Within PBEsol on rescaled r2SCAN geometries (VASP), Te on P's site at the coherent twin boundary on (111) in GaP [F-43m] (a rotation twin, charge +1, relative to its site in the bulk on the polar fault's lower-energy side) (remark: not checked against measurements; uncertain by about 0.005 eV from the potential step across the fault) is found to have a site energy (1.2 Å from the fault's middle towards the cation face, in hexagonal stacking) of -0.035 eV and a site energy (2.0 Å from the fault's middle towards the anion face, in cubic stacking) of -0.012 eV. As solute atom at an Ga lattice site, coherent TB on (111), in GaAs [F-43m] (a rotation twin, charge 0, relative to its site in the bulk) was studied in PBEsol on rescaled r2SCAN geometries (VASP) (remark: not checked against measurements), where its site energy (1.2 Å from the fault's middle towards the anion face, in hexagonal stacking) equals -0.057 eV and its site energy (2.0 Å from the fault's middle towards the cation face, in cubic stacking) equals -0.121 eV.